Calculated properties

r²SCAN on HSE06 geometries predicts that the complex formed by boron substituting for silicon and magnesium substituting for silicon in 4H-SiC (4H polytype, charge 0, spin 3/2, on the quasi-cubic site of Si and the quasi-cubic site of Si, about C1 symmetry, nucleus: Si with 4 C at 1.88 to 1.90 Å, 1.88 Å from the atom with the most spin) (remark: the ground state is unsure) has a net spin on the atom (in its Voronoi cell) of 0.004 electrons. r²SCAN predicts that the P42/mnm phase of SnO2 containing 1.1×10²¹ tellurium atoms per cm³ in place of 4.17% of its tin atoms (periodic charge-neutral doping, pristine r2SCAN lattice constants, SOC not included) (remark: not checked against measurements; the conduction band edge is ill-defined) has a shift on doping of the lowest level into which the conduction band edge splits of -0.855 eV, a spectral weight of the lowest level into which the conduction band edge splits of 56 %, a shift on doping of the second-lowest level into which the conduction band edge splits of 0.770 eV and a spectral weight of the second-lowest level into which the conduction band edge splits of 43 %.